Ga4Al4As7Sb (Cm) by DFT (LDA) -> theoretical maximum gap around the Fermi energy 0.464 eV, theoretical energy gap between occupied and unoccupied states 0.464 eV